DFT results

BeHgGeTe4 (space group I-4) was studied in HSE06, where its lowest optical phonon at the zone centre (negative if imaginary) equals 46.13 cm⁻¹.